Computed values

* TbPdIn in P-62m: DFT-r2SCAN (remark: 4f levels left out) calculated bandgap energy 0.00 eV
* tolovkite (IrSbS) in P2₁3: DFT-HSE06 calculated bandgap energy 2.21 eV
* SrCdBiH in P-3m1: DFT-HSE06 calculated bandgap energy 0.52 eV
* HfBiH in P4/nmm: rev-vdW-DF2 calculated bandgap energy 0.00 eV
* TiTaS₄ in P2/m: DFT-r2SCAN calculated bandgap energy 0.00 eV
* Li₃AgAl₄Te₈ in P-4: DFT-HSE06 calculated bandgap energy 2.99 eV
* Na₂BaSnS₄ in I-42d: DFT-HSE06 calculated bandgap energy 2.87 eV [measured: band gap 3.27 eV (tetragonal, single crystal)]
* Be4IBrF6 in Cm: DD-r²SCANH with spin-orbit coupling calculated bandgap energy 8.11 eV
* chalcopyrite MgSiN2 in I-42d: evGW0 calculated bandgap energy 5.70 eV [measured: MgSiN2 (Pna21): band gap 5.6 eV (X-ray emission and absorption)]
* Ga₂GeO₅ in C2/c: DFT-HSE06 calculated bandgap energy 3.95 eV
* ZnIn₂I₄ in P2₁: HSE06 with spin-orbit coupling calculated bandgap energy 2.71 eV
* CHPO in P3m1: optB86b-vdW calculated bandgap energy 3.02 eV